Calculated properties

At the PBEsol ΔSCF on r2SCAN+rVV10 geometries level, a C atom (bonded to N and 2 C; one of 2 alike) of intact adsorbed benzotriazole on non-crystalline Al2O3 carrying 7.2 OH per nm² of surface (coverage = 0.90/nm2) (remark: not checked against measurements; one small patch, and a learned potential made the glass; the surface is metastable, as it has a lower form) shows a core-level C 1s binding-energy shift (relative to C bonded to N and 2 C in gaseous benzotriazole, 1.38, 1.40 and 1.41 Å from its heavy neighbours) of 0.08 eV. According to RPBE ΔSCF on r2SCAN+rVV10 geometries, a C atom (in C14H16Ru; bonded to 2 H and 2 C; one of 2 alike) of reacted Ru(EtCp)2 (split into C14H16Ru (on Ru) and 2 × H (on Ru)) on bare Ru(0001) (coverage 0.99 per nm²) (remark: not checked against measurements; other products may be lower; the hole is probably overscreened in this small cell; a charge-transfer final state, so the main line may lie higher) has a core-level C 1s binding-energy shift (relative to C bonded to 2 H and 2 C in gaseous Ru(EtCp)2, after adding the adsorbate-free surface's work function) of 0.22 eV. According to r2SCAN ΔSCF on r2SCAN+rVV10 geometries, a C atom (in C3H9Si; bonded to 3 H and Si; one of 3 alike) of reacted SiMe3(NHSiMe3) (split into C3H9Si (on O) and C3H10NSi (on Zr)) on clean (-111) face of ZrO2 in the monoclinic phase (coverage = 0.75/nm2) (remark: not checked against measurements; other products may be lower) has a core-level C 1s binding-energy shift (relative to C bonded to 3 H and Si in gaseous SiMe3(NHSiMe3)) of -0.27 eV, an initial-state part of the C 1s shift (relative to C bonded to 3 H and Si in gaseous SiMe3(NHSiMe3)) of 0.68 eV and a final-state (screening) part of the C 1s shift (relative to C bonded to 3 H and Si in gaseous SiMe3(NHSiMe3)) of -0.95 eV. At the HSE06 ΔSCF on r2SCAN+rVV10 geometries level, a C atom (in C7H11HfO2; bonded to 3 H and C) of the adsorbed product of the step O-Hf(MeCp)2(OMe)* + H2O → O-Hf(MeCp)(OH)(OMe)* + MeCpH (earlier: Hf(MeCp)2Me(OMe) binds at O-H and loses Me as CH4) on α-cristobalite SiO2(101) with 4.9 single silanols per nm² (coverage 0.61 per nm²) (remark: not checked against measurements; the product may have lower forms) shows a core-level C 1s binding-energy shift (relative to C bonded to 3 H and C in gaseous Hf(MeCp)2Me(OMe)) of 0.24 eV.